Computed values

Task: estimate the rev-vdW-DF2 result for the surface reaction CO₂(a) → CO(a) + O(a) on Mo(110) at a pre-existing CO coverage of 10.7 nm⁻² (1.12 nm² cell) (remark: not checked against measurements).
Answer: reaction energy for separately adsorbed reactants and products -1.07 eV

Task: estimate the rev-vdW-DF2 result for CH₃C(C)C(C)CH(a) → CH₃CC(a) + CHCC(a) on the ruthenium (101̄1) surface (remark: not checked against measurements).
Answer: reaction energy for separately adsorbed reactants and products -0.35 eV

Q: What does optB88-vdW//rev-vdW-DF2 give for C–C bond scission (C2* → 2 C*) on the Hf–N-terminated (100) surface of HfN (remark: not checked against measurements; the program warned about an electronic state)?
A: The reaction energy for separately adsorbed reactants and products is 1.54 eV.

Q: What does rev-vdW-DF2//r2SCAN+rVV10 give for the reaction MoF6 → MoF5* + F* at a full inhibitor layer of bis(dimethylamino)dimethylsilane (bound by SiMe2(NMe2)2 + H* → SiC4H12N* + C2H7N; 2.1 per nm²) on amorphous SiO2 with 4.1 OH per nm² (1.45 nm² cell) (remark: not checked against measurements; a product has no bond to the surface, and might desorb; one patch of a glass that a learned potential made; the slab has a lower form)?
A: The reaction energy from the separated reactants to the adsorbed products is -0.65 eV.

Q: What does RPBE//r2SCAN+rVV10 give for the reaction Cl* + H* → HCl(g) (recombinative desorption) at the two atoms of one dimer (Si-Cl and Si-H) on otherwise clean Ge(001)-2×1, with its top layer of Si (2.56 nm² cell) (remark: not checked against measurements)?
A: The reaction energy including product desorption is 2.32 eV, the pre-desorption reaction energy (to adsorbed products) is 2.30 eV and the energy of desorption of the gaseous product is 0.02 eV.

Task: estimate the rev-vdW-DF2//r2SCAN+rVV10 result for the reaction Cl* + H* → HCl(g) (recombinative desorption) at the two atoms of one dimer (Si-Cl and Si-H) on otherwise H-covered Si (001)-2×1 surface with +1.5% in-plane lattice strain (2.44 nm² cell) (remark: not checked against measurements; a bare dimer is flat rather than buckled in some state; on this stretched face a flat dimer may be lower).
Answer: reaction energy including product desorption 2.81 eV

Q: What does RPBE//rev-vdW-DF2 give for the reaction Ti(N(CH3)2)2(NH3)Cl2* → Ti(N(CH3)2)2Cl2* + NH3* on N/Ti-terminated TiN(100) (remark: this method puts whole depositions too far uphill)?
A: The reaction energy for separately adsorbed reactants and products is 0.10 eV.

Q: What does r2SCAN+rVV10//rev-vdW-DF2 give for the elementary step *SiClN(C(CH₃)(NCH(CH₃)₂))(CH(CH₃)₂) → *iPr-amd + *SiCl on CoSi(100) (Co/Si-terminated) (iPr-amd: N,N'-diisopropylacetamidinate) (remark: not checked against measurements; the slab's lower magnetic state isn't used)?
A: The reaction energy for separately adsorbed reactants and products is -0.27 eV.

Q: What does r2SCAN+rVV10 give for the reaction Ta(NMe2)5 → C10H29N5Ta* + H* (by C-H scission; Ta(NMe2)5 = pentakis(dimethylamido)tantalum) on bare Co(0001) (0.84 nm² cell) (remark: not checked against measurements)?
A: The ΔE_rxn (separated reactants → adsorbed products, surface annealed) is -1.93 eV.

Task: estimate the ωB97M-V//r2SCAN+rVV10 result for the reaction O-H* + Hf(NMe2)4 → O-Hf(NMe2)3* + HNMe2 (Hf(NMe2)4 = tetrakis(dimethylamido)hafnium) at a full inhibitor layer of bis(dimethylamino)dimethylsilane (bound by SiMe2(NMe2)2 + H* → SiC4H12N* + C2H7N; 2.0 per nm²), less one molecule per cell, on beta-Si₃N₄ (0001) with 6.0 OH and 6.0 NH groups per nm² (1.50 nm² cell) (remark: not checked against measurements; the slab has a lower form).
Answer: reaction energy from the separated reactants to the adsorbed products -2.02 eV

Q: What does rev-vdW-DF2 give for the reaction Si2* → 2 Si* on Si-terminated C54-TiSi2(111) (remark: not checked against measurements; the surface itself rearranges)?
A: The reaction energy for separately adsorbed reactants and products is 0.43 eV.

Task: estimate the HSE06-D3(BJ)//r2SCAN+rVV10 result for the reaction [C2H3O2]* + Hf(NMe2)4 → NMe2* + [C2H3O2]Hf(NMe2)3* (Hf(NMe2)4 = tetrakis(dimethylamido)hafnium) at a full inhibitor layer of acetic acid (bound by AcOH + OH* → C2H3O2* + H2O; 4.1 per nm²) on amorphous MoO₃, OH coverage 4.1 nm⁻² (native MoOx model) (1.46 nm² cell) (remark: not checked against measurements; a structure isn't fully relaxed; one patch of a glass that a learned potential made; the reference layer relaxed to a lower form).
Answer: reaction energy from the separated reactants to the adsorbed products -0.84 eV

Q: What does r2SCAN+rVV10//rev-vdW-DF2 give for the step in which adsorbed RhCl(CO)₂ and adsorbed AlH₂ react to give adsorbed Rh(CO)₂ and adsorbed AlH₂Cl on Al/Rh-terminated RhAl(110) (remark: this method puts whole depositions too far uphill)?
A: The reaction energy for separately adsorbed reactants and products is -1.41 eV.

Q: What does r2SCAN+rVV10//rev-vdW-DF2 give for the elementary step AlBrI₃* → AlBrI₂* + I* on the Al-terminated (110) surface of γ-TiAl (remark: this method puts whole depositions too far uphill; the slab's lower magnetic state isn't used)?
A: The reaction energy for separately adsorbed reactants and products is -0.69 eV.

Task: estimate the r2SCAN+rVV10//rev-vdW-DF2 result for the reaction Mo((CH3)3CNH)((CH3)3CN)(NH)* → Mo((CH3)3CN)2(NH)* + H* on Mo/N-terminated β-Mo2N(001) (remark: this method puts whole depositions too far uphill).
Answer: reaction energy for separately adsorbed reactants and products -0.36 eV

Q: What does RPBE//rev-vdW-DF2 give for the reaction CH3CH2CH2* → CH3CHCH2* + H* on Al-terminated Al3Ti(110) (remark: not checked against measurements)?
A: The reaction energy for separately adsorbed reactants and products is 0.90 eV.